Calculated properties

* monoclinic palladium silver gold selenide PdAgAuSe (C2/m, monoclinic), 2 + 2 superlattice: r2SCAN meta-GGA mean distance from Ag to its 13 nearest neighbours 3.112 Å, mean distance from Au to its 13 nearest neighbours 3.136 Å